Simulation summary

Q: What does PBEsol give for Hf2BN in Cmcm?
A: The bulk modulus is 234 GPa.

Task: estimate the r2SCAN+rVV10 result for Sc3CuO in Pm-3m.
Answer: bulk modulus 114 GPa

Task: estimate the r2SCAN result for Ho2PSe in Pmmn.
Answer: bulk modulus 90 GPa

Q: What does r2SCAN+D4 give for LaSiBr in P-3m1?
A: The bulk modulus is 29 GPa.

Q: What does r2SCAN+rVV10 give for In3Hf10Sb3 in P-62m?
A: The bulk modulus is 124 GPa.

Q: What does r2SCAN+rVV10 give for Sb4SiSe4 in P-3m1?
A: The bulk modulus is 35 GPa.

Q: What does r2SCAN give for BiMoO4 in P-1?
A: The bulk modulus is 77 GPa.

Task: estimate the r2SCAN+rVV10 result for T2-MgAl2C2 in P-3m1.
Answer: bulk modulus 145 GPa

Q: What does r2SCAN give for CoScAsO in P4/nmm?
A: The bulk modulus is 115 GPa.

Q: What does r2SCAN+U give for Ni15AgSr16O48 in P1?
A: The bulk modulus is 94 GPa.

Task: estimate the r2SCAN+rVV10 result for ordered ZnTe0.875S0.125 in F-43m.
Answer: bulk modulus 54 GPa

Q: What does r2SCAN give for GaTa4Si in P4/nbm?
A: The bulk modulus is 216 GPa.

Task: estimate the r2SCAN result for perovskite CrInO3.
Answer: bulk modulus 214 GPa

Q: What does r2SCAN give for CdZnS2 in I-42d?
A: The bulk modulus is 69 GPa.

Q: What does r2SCAN+rVV10 give for ordered Ag2Te0.5S2.5 in I4/m?
A: The bulk modulus is 80 GPa.

Task: estimate the r2SCAN result for half-Heusler MgAuSn in F-43m.
Answer: bulk modulus 80 GPa

Task: estimate the r2SCAN result for Sn4Cu4Dy3 in Immm.
Answer: bulk modulus 91 GPa

Q: What does r2SCAN give for Mo5GeB2 in I4/mcm?
A: The bulk modulus is 272 GPa.

Q: What does r2SCAN+rVV10 give for sodium stannate trihydrate (Na2Sn(OH)6) in P-3?
A: The bulk modulus is 37 GPa.

Task: estimate the r2SCAN result for ordered In0.125Al0.875Ta2O6 in Fmmm.
Answer: bulk modulus 252 GPa

Q: What does r2SCAN give for GaFe47Ge16 in I4/mmm?
A: The bulk modulus is 158 GPa.

Task: estimate the r2SCAN+rVV10 result for In3Sc6O2 in I4/mmm.
Answer: bulk modulus 84 GPa

Task: estimate the r2SCAN result for Sc15CrC8 in P3m1.
Answer: bulk modulus 77 GPa

Q: What does r2SCAN give for ordered TaW2.5Mo2.5 in C2/m?
A: The bulk modulus is 281 GPa.